Simulation summary

Task: estimate the r²SCAN+rVV10 result for VOF (Pca21).
Answer: density ρ 4.48 g/cm³, decomposition energy (negative if stable) 22 meV atom⁻¹ and E_coh per atom 5.87 eV atom⁻¹
In the lab, VOF (rutile, P42/mnm) shows a density of 4.41 g/cm³ (X-ray density, X-ray cell).

Task: estimate the HSE06 hybrid DFT result for BiCuGa2Te2 (I-4m2).
Answer: density ρ 6.34 g/cm³

Task: estimate the r2SCAN meta-GGA result for Ni3SnC (Pm-3m).
Answer: centroid of the occupied nickel d states -2.60 eV

Q: What does G₀W₀@HSE06 give for tetragonal spinel MnV2O4 (I41/a) (start: HSE06)?
A: The G0W0 quasiparticle band gap with an HSE06 starting point is 3.07 eV, the minimum direct quasiparticle gap within a single spin channel (G_0W_0, HSE06 starting point) is 3.11 eV, the splitting between majority- and minority-spin conduction band edges in HSE06-based G0W0 is 0.17 eV and the valence band edge spin splitting (HSE06+G0W0) is 0.95 eV.

Task: estimate the HSE06 hybrid DFT result for MgAl2P2 (R-3m).
Answer: theoretical direct gap E_g^dir 2.34 eV

Task: estimate the r²SCAN+rVV10 result for Tl2ScInTe4 (I-42m).
Answer: formation enthalpy -0.70 eV atom⁻¹

Q: What does DFT (PBE) give for TiAs (Fm-3m)?
A: The net magnetization is 0.00 Bohr magnetons per atom.

Q: What does r2SCAN meta-GGA give for PuVH9 (P-6m2)?
A: The average volume per atom is 6.8 A^3/atom.

Task: estimate the r2SCAN meta-GGA result for Hf5Mn6Fe4 (I41/a).
Answer: average volume per atom 15.2 A^3/atom

Q: What does HSEsol give for Sr3Ga2As4 (C2/c)?
A: The average volume per atom is 26.3 A^3/atom.

Q: What does DFT (PBE) give for La2MgBeS5 (Cmc21)?
A: The net magnetization is 0.00 Bohr magnetons per atom.

Q: What does r²SCAN+rVV10 give for K2IrO3 (Immm) (remark: the magnetic order is undecided)?
A: The site magnetic moment (max.) is 0.65 Bohr magnetons, the μ_0M is 0.00 T, the Fermi-level spin polarization magnitude is 0.0 % and the E(lowest non-FM order) − E(FM) is -3 meV per magnetic atom.